{"formula": "densified SiO2 glass", "case": "reaction Si-O + HF → Si-F + H-O of one molecule with one Si-O bond, product of attack on a representative 1.63 Å Si–O bond, attacked Si initially coordinated by 4 O, leaving O by 2 Si at 131° to that bond", "xc": "r2SCAN+rVV10", "remark": "the glass is a bond-switching model", "leaving-group distance d(Si–O_lg) at the attacked Si [angstrom]": 3.19, "Si···F separation of the attacked centre and the guest molecule's F [angstrom]": 1.59, "d(F_molecule–H_transferred) [angstrom]": 1.83, "separation between the departing oxygen and the hydrogen being transferred [angstrom]": 0.96}
{"formula": "porous organosilicate glass (SiCOH) with two methyl groups to three Si (modelled as Si27C18O45H54)", "case": "reaction Si-O + HBr → Si-Br + H-O of one molecule with one Si-O bond, at one 1.61 Å bond picked as typical, with the attacked Si bonded to 4 O, and the leaving O to 2 Si at an angle of 143° to the bond, with the molecule beside it, before it reacts", "xc": "r2SCAN+rVV10", "remark": "the glass is a bond-switching model", "leaving-group distance d(Si–O_lg) at the attacked Si [angstrom]": 1.60, "Si···Br separation of the attacked centre and the guest molecule's Br [angstrom]": 3.90, "d(Br_molecule–H_transferred) [angstrom]": 1.44, "separation between the departing oxygen and the hydrogen being transferred [angstrom]": 2.93}
{"formula": "fluorinated silicate glass (SiOF) containing 7 at.% F (Si36F8O68 cell)", "case": "reaction Si-O + HF → Si-F + H-O of one molecule with one Si-O bond, at one 1.62 Å bond picked for a low transition state, with the attacked Si bonded to 1 F and 3 O, and the leaving O to 2 Si at an angle of 122° to the bond, with the molecule beside it, before it reacts", "xc": "r2SCAN+rVV10", "remark": "the glass is a bond-switching model", "leaving-group distance d(Si–O_lg) at the attacked Si [angstrom]": 1.61, "Si···F separation of the attacked centre and the guest molecule's F [angstrom]": 4.25, "d(F_molecule–H_transferred) [angstrom]": 0.95, "separation between the departing oxygen and the hydrogen being transferred [angstrom]": 3.23}
{"formula": "carbon-doped oxide (SiCOH) with one CH3 for every three Si (amorphous Si30C10O55H30 model)", "case": "reaction Si-O + HCl → Si-Cl + H-O of one molecule with one Si-O bond, at one 1.63 Å bond picked for a low product, with the attacked Si bonded to 3 O and 1 C, and the leaving O to 2 Si at an angle of 151° to the bond, in the product", "xc": "r2SCAN+rVV10", "remark": "the glass is a bond-switching model", "leaving-group distance d(Si–O_lg) at the attacked Si [angstrom]": 4.18, "Si···Cl separation of the attacked centre and the guest molecule's Cl [angstrom]": 2.07, "d(Cl_molecule–H_transferred) [angstrom]": 2.36, "separation between the departing oxygen and the hydrogen being transferred [angstrom]": 0.97}